Computed values

With optB88-vdW//rev-vdW-DF2, we obtain for Ir(C2H4)2(acac) adsorbed on Ir(111) precovered with 5.6 CO per nm² (1.61 nm² cell, acac: acetylacetonate) (remark: the same calculation in rev-vdW-DF2 missed its lab check on clean surfaces; it may split as it lands; it binds differently on the clean surface) a weakening of adsorption relative to the clean surface (positive if weaker) of 0.79 eV.
Calculations on CH3CH2OH adsorbed on Mo(110) precovered with 4.5 N(CH3)2 per nm² (1.12 nm² cell) with r²SCAN+rVV10//rev-vdW-DF2 (remark: the same calculation in rev-vdW-DF2 missed its lab check on clean surfaces; the layer rearranges into a higher form than its reference, and a lower one may exist; it binds differently on the clean surface) yield a weakening of adsorption relative to the clean surface (positive if weaker) of 0.71 eV.
With rev-vdW-DF2, we obtain for HCOO on Ru(10-15) with 0.6 p-cymene nm⁻² preadsorbed (1.69 nm² cell, cymene: p-cymene) (remark: this method missed its lab check on clean surfaces; the search may have missed a lower arrangement of the layer; the clean surface's cell may differ in width) a weakening of adsorption relative to the clean surface (positive if weaker) of 0.04 eV.
With optB88-vdW//rev-vdW-DF2, we obtain for NH2 on MeCp-covered Rh(111) (MeCp coverage 1.9 nm⁻²) (1.57 nm² cell) (remark: the same calculation in rev-vdW-DF2 missed its lab check on clean surfaces; the clean surface's cell may differ in width) a weakening of adsorption relative to the clean surface (positive if weaker) of 0.15 eV.